Calculated properties

substitutional Co on Al sites at the IrAl(110)/O-terminated α-quartz SiO2(0001) coincidence interface, minimum-energy site, areal solute density 1/1.27 nm⁻², commensurate 10:6 surface cells, θ = 0°, ε(SiO2) = 1.4%, -0.6%
functional: r2SCAN
remark: an idealized interface, with no sites tried inside the SiO2; the partner has distorted; the host has moments that may be an artifact
minimum Co-Ir distance from the solute: 2.51 Å
minimum Co-Al distance from the solute: 2.77 Å
Bader charge of the Co solute: 0.47 e
m_Hirshfeld of the Co solute: 2.12 μB
Voronoi cell volume of the Co solute: 17.4 Å^3